Simulation summary

CsMn2P2 (I4/mmm)
functional: r²SCAN
ΔHf: -0.68 eV per atom

Gd₄Ni₃C₅(201) slab (C2/m, #12)
functional: r²SCAN
E_vac − EF: 3.11 eV

CaLa₂B₂N₄ (Immm, #71)
functional: r2SCAN+rVV10
calculated energy gap: 0.00 eV

MnFeCo₂ (P4/mmm, #123), palladium dissolved at low concentration
functional: r²SCAN
Pd solution energy E_sol: -0.11 eV
palladium solution energy E_sol at saturation: 0.67 eV
ΔV_rel(Pd): 7.6 Å^3

AgZnGaS3 (Cm)
functional: r²SCAN
compression modulus: 71 GPa

La₂Ni₄CuGe₃ (P4mm, #99)
functional: r²SCAN
G-modulus: 33 GPa
modulus of elasticity: 91 GPa

Sc₅W₂C₇(041) slab (Cmmm, #65)
functional: r2SCAN+rVV10
E_vac − EF: 3.60 eV

Ba2PdO4 (I4/mmm), no spin
functional: r²SCAN
mass per unit volume: 6.78 g/cm3
atomisation energy per atom: 4.77 eV per atom
DOS at the Fermi level: 0.539 per eV per atom

La3CSb (P63/mmc)
functional: r²SCAN
atomic volume: 27.6 Å³/atom

Li3Ni5O10 (P1), (01-1) surface
functional: r2SCAN+U
adsorption energy of H₂O at a cation site: -0.91 eV
adsorption energy of NH₃ at a cation site: -0.82 eV

ordered Sr₀.₅Ca₀.₅AlSiN₃ (P1, #1)
functional: r²SCAN
G-modulus: 100 GPa
modulus of elasticity: 251 GPa

TbIrGa₃ (Pm-3m, #221)
functional: r²SCAN
compression modulus: 129 GPa

InRe₄C₁₄O₁₄I₃ (P-1, #2)
functional: r2SCAN+rVV10
mass per unit volume: 3.68 g/cm3
signed distance to the hull of all other phases (positive above): 291 meV per atom
atomisation energy per atom: 5.88 eV per atom

ordered Ba₀.₂₅Sr₀.₇₅TiO₃ (Pmm2, #25)
functional: HSE
ΔHf: -3.26 eV per atom

rubidium triborate(110) slab (P2₁2₁2₁, #19)
functional: r²SCAN
IP: 4.80 eV

Mn₃CrS₆ (R-3, #148)
functional: r²SCAN
atomic volume: 18.2 Å³/atom

Ca5Pt2 (C2/c), neutral Pt vacancy
functional: r²SCAN
M_tot(with vacancy) − M_tot(pristine): 0.00 μ_B

Ag₄Ga₃Rh(SO₄)₈ (C2/m, #12)
functional: r2SCANh
atomic volume: 12.3 Å³/atom

galaxite (manganese(II) aluminate), (331) facet
functional: r2SCAN+U+rVV10
remark: may be polar
surface energy γ: 2.15 J m-2

Pd₃InSnSe₂ (R-3m, #166)
functional: r2SCAN+rVV10
G-modulus: 24 GPa
modulus of elasticity: 66 GPa

Sn5Se7 (C2/m), (20-1) surface
functional: r²SCAN
surface energy γ: 0.14 J m-2

ScCrTeO₆ (P-31c, #163)
functional: r2SCAN+U
atomic volume: 11.2 Å³/atom

Tb₃GaO₆ (Cmc2₁, #36)
functional: r²SCAN
G-modulus: 68 GPa
modulus of elasticity: 178 GPa

beta-Mn-type Mo₃Al₂C(110) slab
functional: the study of adsorption in BEEF-vdW (on RPBE's structures)
standard deviation of the hydrogen adsorption energy over the BEEF-vdW ensemble: 0.08 eV
standard deviation of the nitrogen adsorption energy over the BEEF-vdW ensemble: 0.20 eV
BEEF-vdW ensemble uncertainty in the adsorption energy difference between H and N: 0.23 eV